Simulation summary

- Cs2ZnHfS4 (Fddd, #70): r2SCAN+rVV10 shifted to the HSE06 gap refractive index at long wavelengths 2.00, electronic permittivity 4.02, refractive index at 589 nm 2.07, birefringence at long wavelengths 0.103, birefringence at 589 nm 0.117, Abbe number 20